First-principles data

crystal	symmetry	case	functional	remark	result
(101)-oriented alpha-cristobalite SiO₂ with a silanol number of 4.9 OH/nm2 (all single silanols)	-	reaction O-H* + TiCp(OMe)3 → O-Ti(C5H5)(OMe)2* + MeOH (first ligand exchange), 1.63 nm² surface cell	HSE06-D3(BJ)//r2SCAN+rVV10	r2SCAN+rVV10 missed its lab check on barriers	activation energy Ea measured from the adsorbed state 0.59 eV; energy of the activated complex with the isolated reactants taken as zero -0.80 eV; activation barrier for the reverse reaction, starting from the adsorbed products 0.74 eV; overall kinetic barrier (largest E_later − E_earlier over all pairs of states, counting desorption) 0.61 eV
fifth intermediate in the aqueous cleavage of the B-N bond of B(NH2)2-NHB(NH2)2 (a cluster model of boron nitride) by acid hydrolysis with H3O⁺	-	3 further explicit waters, etchant at 1 mol/L, associative path; at this point: adduct	B3LYP-D4/C-PCM	-	length of the B–N bond to the leaving group 1.622 Å; B–O bond distance (new bond) 1.427 Å; angle subtended at the central atom by the added group and the leaving group 111 °
amorphous In-Ga-Zn-O (In:Ga:Zn = 2:3:1)	-	In atom (bonded to 5 O; to 6 O without the defect; 2.81 Å from the defect) at an O vacancy holding one H (charge -1; as H on metal; the missing O was bonded to 1 In, 2 Ga and 1 Zn; nearest metals Ga at 1.6 Å, Ga at 1.8 Å, Zn at 2.5 Å, In at 2.8 Å and Ga at 3.3 Å)	HSE06 on r2SCAN geometries	such values missed their lab check, which had only other elements; a learned potential made the glass; metals trap two of the electrons, and in HSE06 such forms are almost never as stable as charge +1	¹¹⁵In NQCC (C_Q) 241 MHz
monoclinic ZrO₂	P2₁/c, #14	Ti_Zr-C_O complex, charge -1, spin 1/2, on the O site with 4 Zr at a mean 2.21 Å, about C1 symmetry, nucleus: Zr with 6 O at 2.04 to 2.32 Å and 1 C at 2.26 Å, 2.26 Å from the atom with the most spin	DD-PBE0 on HSE06 geometries	not checked against measurements; this charge is never the stable one	e²qQ/h (⁹¹Zr) -26.0 MHz
amorphous In-Ga-O with In:Ga = 2:1	-	O atom (bonded to 3 In; to 3 In and 1 Ga without the defect; 1.91 Å from the defect) at an O vacancy holding one H (charge +1; as H on metal; the missing O was bonded to 2 In and 2 Ga; nearest metals In at 1.9 Å, Ga at 2.0 Å, In at 2.1 Å, Ga at 2.9 Å and Ga at 3.6 Å)	DFT-r2SCAN	such values missed their lab check; a learned potential made the glass; includes a lasting rearrangement of the glass; the sign means little, as η is near 1	NQCC C_Q for ¹⁷O 4.30 MHz; quadrupolar asymmetry 0.95
aqueous reaction Si(NH₂)₂(OH)-NH₂ + H₂F₃⁻ (Si–N scission, SiN_x cluster model)	-	3 added explicit waters, c(etchant) = 1 mol/L, associative path instead of the lowest path located	ωB97M-V/SMD//B3LYP-D4	this method missed its lab check; ωB97M-V's Si-N barriers are far below those from measured etch rates	Gibbs free energy barrier at 25 °C (largest rise from the reactants or any preceding minimum) 33.5 kJ mol⁻¹
gas-phase protolysis SiH(N(CH3)2)(NH2)2 + NH3 → Si(N(CH3)2)(NH2)3 + H2	-	-	PW6B95-D3(BJ)//ωB97X-D3(BJ)	-	reaction enthalpy ΔHr (298 K) -57.0 kJ mol⁻¹
the reaction HCOOH* → COOH* + H* on Ru(0001) precovered with 1.9 chd per nm²	-	1.59 nm² cell, chd: 1,3-cyclohexadiene	harmonic transition-state theory on RPBE//rev-vdW-DF2	any barrier to entering the layer is left out	base-10 logarithm of the reaction probability per incident gas molecule at 300 °C, if not blocked by the layer -8.6
zinc-blende GaAs	F-43m, #216	O_As-Be_Ga complex, charge -1, spin 1/2, about Cs symmetry, nucleus: Ga with 4 As at 2.45 to 2.46 Å, 4.05 Å from the atom with the most spin, mean of 2 alike	PBEsol on HSE06 geometries	this charge is never the stable one	Voronoi spin population of the atom 0.024 electrons
diamond-cubic Ge	Fd-3m	C on Ge's site next to S on Ge's site, at the measured lattice, charge +1, spin 1/2, about C3v symmetry, nucleus: C with 3 Ge at 1.99 to 2.00 Å, part of the defect and with the most spin	r2SCAN on HSE06 geometries	-	Voronoi spin population of the atom 0.660 electrons
Si0.5Ge0.5(100), with OH on each dimer's Si and H on its Ge, on alternate sides of the row	-	C atom (in C2H6Al; bonded to 3 H and Al; one of 2 alike) of reacted AlMe3 (split into C2H7AlO (with OH from the slab, with no bond to the surface) and CH3 (on Si)), coverage 0.82 per nm²	r2SCAN+rVV10	one random arrangement of the alloy; other products may be lower	d(C–H) 1.09 Å; d(C–Al) 1.95 Å; height h above the top non-H atom of the adsorbate-free slab 2.6 Å
alpha-Al2O3	R-3c	Ge on Al's site next to Y on Al's site, charge -1, atom: Y with 9 O at 2.05 to 3.07 Å, part of the defect	HSE06 ΔSCF on r2SCAN geometries	such values missed their lab check, which had only other elements	Y 3d core-level shift with respect to Y_Al in the 0 charge state -0.40 eV
InAl3As4	P-43m	Br on As's site, an ordered alloy, with the pure elements as reservoirs	rev-vdW-DF2 with HSE06 band edges	not checked against measurements	defect formation energy at mid-gap 1.29 eV; most stable charge state with the Fermi level at midgap 2 e
parallel bilayer of Bi2Te3 in AbCaB AbCaB stacking	-	registry given bottom first, anions in caps	DFT (LDA)	not checked against measurements	energy relative to AbCaB CaBcA stacking 78.16 meV per unit cell; interlayer spacing d (between the facing atomic planes) 2.912 Å; rigid-layer shear (C) mode frequency 9.3 1/cm; ω_LBM (rigid layers) 20.6 1/cm
Si₃N₄/Al₀.₂₅Ga₀.₇₅N (polar faces)	-	Si atom (bonded to 4 N at 1.71 to 1.81 Å; 1.8 Å from the defect's centre; 4.3 Å into the amorphous Si3N4 from the interface at the N face (000-1) of Al0.25Ga0.75N) at an N dangling bond (backed by two Si) (charge +1; 3.4 Å into the amorphous Si3N4 from the interface at the N face (000-1) of Al0.25Ga0.75N) in a stack	r2SCAN ΔSCF on HSE06 geometries	atoms' shifts narrowly missed their lab check; one small model of the interface; the defect has rebonded away from its first site; the frozen core made Si's shifts 12% too large in test molecules	Si 2p chemical shift from the average binding energy in the bulk-like region of the amorphous Si₃N₄ in the absence of the defect 0.63 eV
(100) silicon with a 2×1 dimer reconstruction and every dimer atom singly H-terminated	-	etch step (*Si)2(*SiH)SnH + HCl(g) → (*Si)(*SiH)SnHCl + *SiH (HCl breaking the Sn-Si back bond; Sn in place of the reacting Si atom), 1.18 nm² supercell	r2SCAN+rVV10	its k-points omit Γ, so the gap may be too wide	vacuum-aligned HOMO level of the starting slab -5.16 eV; slab conduction band minimum (CBM) including surface states, relative to vacuum, before reaction -3.50 eV; slab HOMO energy vs. vacuum after reaction, with any gas-phase product removed -5.62 eV; vacuum-aligned lowest unoccupied level of the product slab, free of gaseous products -3.87 eV
gaseous SnMe(NMe2)2	-	name: bis(dimethylamido)(methyl)tin	binary-encounter-Bethe (BEB) theory on Hartree-Fock orbitals with an ωB97M-V threshold	this method missed its lab check; its ionization threshold is unsure	maximum of the total ionization cross section σ_ion(E) for electron collisions 22.6 Å²
glassy In₂O₃	-	O atom (bonded to 3 In at 2.05 to 2.15 Å) (the lower in coupling of 2 such), non-defective cell, melt-quench realization 7	DFT-r2SCAN	such values missed their lab check; a learned potential made the glass	NQCC C_Q for ¹⁷O 4.96 MHz; quadrupolar asymmetry 0.71
clean TiN(100)	-	N atom (in C12H29N3Ta; bonded to C and Ta, and to Ti of the surface) of the adsorbed product of the step Ta(NtBu)(NEt2)3 → Ta(NtBu)(NEt2)2* + NEt2*, surface coverage 0.86 nm⁻²	r2SCAN on r2SCAN+rVV10 geometries	the product may have lower forms; the hole is probably overscreened in this small cell	final-state Bader charge of N, including the core-hole charge -1.22 e; increase in the adsorbate's Bader electron population with the core hole (an overestimate of the charge transfer) 0.79
glassy InGaZnO₄	-	O atom (bonded to 1 In, 1 Ga and 2 Zn; 3.34 Å from the defect) at interstitial H (charge +1; as a hydroxyl; nearest metals In at 2.5 Å, Zn at 2.5 Å, Zn at 2.5 Å, Ga at 2.8 Å and Zn at 3.1 Å)	DFT-r2SCAN	not checked against measurements; a learned potential made the glass; without the cell's charged background, about 0.2 eV higher per unit of positive charge; with the core hole its sign may differ	initial-state ΔBE(O 1s) vs. the O mean in the defect-free film 0.71 eV; initial-state O 1s core-level shift (CLS) from the same atom's binding energy in the pristine structure 0.13 eV
amorphous Ga-Zn-O with Ga:Zn = 2:1	-	Ga atom (bonded to 4 O at 1.80 to 1.89 Å) (the higher in coupling of 2 such), non-defective cell, melt-quench realization 3	HSE06 on r2SCAN geometries	such values missed their lab check; a learned potential made the glass	C_Q(⁷¹Ga) -16.5 MHz
the gas-phase oxidative addition Ru(PhEt) + HBr → RuH(PhEt)Br	-	PhEt: ethylbenzene	PW6B95-D3(BJ)//ωB97X-D3(BJ) (ωB97X-V for some structures)	the same calculation in ωB97M-V missed its lab check on transition metals' reaction enthalpies	reaction enthalpy ΔHr (298 K) -253.3 kJ mol⁻¹
3C-SiC (F-43m) with Pb on 3.12% of the C sites (1.5×10²¹ cm⁻³)	-	periodic array of neutral dopants, at the undoped r2SCAN lattice, no spin-orbit coupling	HSE06 on r2SCAN geometries	not checked against measurements; the conduction band edge is ill-defined	shift with doping of the lowest-lying state of the split conduction band minimum (CBM) -0.422 eV; unfolded spectral weight of the lowest component of the split conduction band minimum 31 %; shift with doping of the next-to-lowest level of the split conduction band minimum (CBM) 0.143 eV; spectral weight of the second-lowest level of the split conduction band edge 64 %
transition state of the gas-phase ligand exchange Pt(CH3)2(cod) + Al(CH3)2Cl → Pt(CH3)(cod)Cl + Al(CH3)3	-	singlet path; cod: 1,5-cyclooctadiene	ωB97X-D3(BJ)	-	Al···C separation in the nascent bond 2.01 Å; Mayer bond order of the developing aluminum–carbon bond 0.85
cubic RuSi	Pm-3m, #221	indium diffusion by exchange with a vacancy, on the Ru sublattice, in a pair with one Ru vacancy	RPBE on r2SCAN geometries	not checked against measurements; may not be converged with the cell's size	impurity–vacancy binding energy (positive if attractive) 0.39 eV
vacant O site near the interface of the HfO₂/SiO₂ stack on the (110) face of Si	-	1.5 Å into the amorphous HfO2 from interface 2, the first interface of SiO2 with HfO2, total charge +1, reaction: H in the O vacancy → the vacancy + H on a nearby anion	HISS + transition-state theory with a kT/h prefactor	one path at one site in one model; not checked against measurements	log10 of the zero-point-energy-corrected forward reaction frequency in Hz (s⁻¹) at 125 °C -18.9; log10 of the zero-point-energy-corrected forward reaction frequency in Hz (s⁻¹) at 400 °C -5.7; log10 of the backward rate constant in s⁻¹, including ZPE correction, at 125 °C 8.9; log10 of the backward rate constant in s⁻¹, including ZPE correction, at 400 °C 10.8
Nb in place of one Ir atom 1.8 Å below the Ir(100) surface	-	-	r2SCAN+rVV10 on rescaled rev-vdW-DF2 geometries	the same calculation in rev-vdW-DF2 missed its lab check on pure metals; the real surface reconstructs, unlike this one	E_f(Nb_Ir) with respect to solid Nb and Ir -2.44 eV; E_segr from a like site at 3.8 Å depth to this site (negative if exothermic) -0.55 eV
borosilicate glass with four B to 15 Si (modelled as Si30B8O72)	-	reaction Si-O + H2 → Si-H + H-O of one molecule with one Si-O bond, at one 1.63 Å bond picked as typical, with the attacked Si bonded to 4 O, and the leaving O to 2 Si at an angle of 126° to the bond	r2SCAN+rVV10	the glass is a bond-switching model	calculated band gap at Γ of the host cell before the molecule is added 6.20 eV; calculated Eg (supercell, Γ, pre-reaction complex) 6.26 eV; calculated band gap Eg at Γ for the transition structure 5.49 eV; calculated Eg(Γ) of the product cell 6.12 eV
gaseous Mg(NHMe)2	-	name: bis(methylamido)magnesium	binary-encounter-Bethe (BEB) theory on G0W0 levels//ωB97X-D3(BJ)	not checked against measurements	total electron impact ionisation cross-section at 70 eV 15.1 Å²; total electron impact ionisation cross-section at 100 eV 14.5 Å²; total electron impact ionisation cross-section at 200 eV 11.2 Å²; total electron impact ionisation cross-section at 500 eV 6.49 Å²; total electron impact ionisation cross-section at 1000 eV 3.90 Å²
clean wz-ZnO(10-10) surface	-	O atom (bonded to Mo, and to Zn of the surface) of intact adsorbed MoO2Cl2, surface coverage 0.75 nm⁻²	r2SCAN ΔSCF on r2SCAN+rVV10 geometries	not checked against measurements; partly dissociated, with a bond stretched by over 18%; at best metastable, as a reacted form is lower	initial-state contribution to the O 1s core-level shift relative to O bonded to Mo in gas-phase MoO₂Cl₂ -0.49 eV
substitutional silicon (Si_In) near the interface in an amorphous HfO₂-on-In₃GaZn₂O₈ stack, both layers amorphous	-	0.4 Å into the amorphous In3GaZn2O8 from interface 2, at a site bonded to 6 O, Fermi level at the VBM of amorphous In3GaZn2O8, against Si and tetragonal In	HISS	one site in one model; includes a wider rearrangement of the stack; not converged with the cell's size; a hybrid's energy for a metal is a doubtful reference; not checked against measurements	formation energy (q = +1) -6.01 eV
amorphous In-Zn oxide (In:Zn = 1:5)	-	O atom (neighbours Zn at 1.96 Å (which has 4 O), In at 2.13 Å (5 O), In at 2.20 Å (6 O), Zn at 2.23 Å (5 O)), defect-free, quenched sample 5, 1 eV broadening, energy scale calibrated to ZnO's measured peak	r2SCAN with half a core hole	not checked against measurements; a learned potential made the glass	O K-edge XAS peak cross-section (1st of 5 peaks) 1.06 Mb; peak absorption cross section at the oxygen K edge (2nd peak out of 5) 0.82 Mb; O K-edge absorption cross section at the 3rd of 5 peaks 0.68 Mb; maximum cross-section of the 4th of 5 peaks in the O K-edge absorption spectrum 0.88 Mb; maximum cross-section of the 5th of 5 peaks in the O K-edge absorption spectrum 0.43 Mb